Calculated properties

## Pb5Sn2S5Se2 (R3m), +3% biaxial strain in the (10-10) plane, other dimensions held
LDA results
ΔE vs. the undeformed cell: 16.95 meV per atom
average in-plane stress (tensile positive): 3.168 GPa

## ordered W0.5Mo0.5S2, 2D sheet, uniaxially strained by -0.75% along a shortest lattice vector
MACE-MPA-0 (machine-learned potential) results
ΔE vs. the undeformed cell: 0.776 meV per atom
uniaxial membrane stress (negative in compression): -1.130 N/m

## trigonal AlGaInN3 (P3m1), biaxial ε∥ = +0.75%, (0001) plane
PBEsol results
ΔE vs. the undeformed cell: 1.387 meV per atom
average in-plane stress (tensile positive): 2.501 GPa

## trigonal Ga2Co6Mn3Ge (P-3m1), -4.5% uniaxial strain parallel to [11-20]
MACE-MPA-0 (machine-learned potential) results
ΔE vs. the undeformed cell: 16.36 meV per atom
σ_uniaxial (tensile > 0): -8.816 GPa

## cubic BiTlCs2Br6 (Fm-3m), biaxial ε∥ = -0.75%, (001) plane
PBE results
ΔE vs. the undeformed cell: 0.629 meV per atom
average in-plane stress (tensile positive): -0.280 GPa

## orthorhombic GeHf2O6 (C222), biaxial ε∥ = +1.5%, (100) plane
PET-OMat-S (machine-learned potential) results
ΔE vs. the undeformed cell: 2.345 meV per atom
average in-plane stress (tensile positive): 1.164 GPa

## rhombohedral SnTi2MnO6 (R3), biaxial ε∥ = -1%, (0001) plane
CHGNet 0.3.0 (machine-learned potential) results
ΔE vs. the undeformed cell: 1.653 meV per atom
average in-plane stress (tensile positive): -2.199 GPa

## orthorhombic NiCo2RuSi8 (Cmmm), biaxial ε∥ = +2%, (001) plane
GFN1-xTB (tight binding) results
remark: doubtful: it relaxed to a cell whose proportions differ from the given one's by over 8%
ΔE vs. the undeformed cell: 5.567 meV per atom
average in-plane stress (tensile positive): 3.003 GPa